Calculated properties

TaSi2 (space group P6222), migration of the oxygen interstitial, at the highest saddle for diffusion in three dimensions, O next to 2 Si and 1 Ta by r2SCAN meta-GGA → shortest oxygen-silicon distance 1.70 Å, shortest oxygen-tantalum distance 2.00 Å, d(O–nearest ideal Si site) 1.43 Å, O jump distance 3.10 Å
SiO2 (space group P3121), (10-10) surface, α-quartz structure, 17.0 Å slab, relaxed in the 1×1 cell, a corrugated cut whose sides interlock by 1.15 Å, with O outermost on both sides, on one of the slab's two faces, for the outermost O atom by r2SCAN meta-GGA (remark: the slab may have begun to change phase, so it may depend on the thickness; may depend on the slab's thickness) → d_min(O–Si), lower of 2 distinct values 1.512 Å, minimum O–Si separation (largest of its 2 different values) 1.633 Å
NiSi (space group Pnma), Ga-O pair (Ga on Si's site and O off-centre on a vacant Ni site), MnP type structure, 96-site supercell, 2.95 Å apart, on lattice sites 2.26 Å apart, sharing no host neighbours, O beside 3 Si by r2SCAN meta-GGA → shortest oxygen-silicon distance 1.74 Å, displacement of O from the ideal lattice site 1.14 Å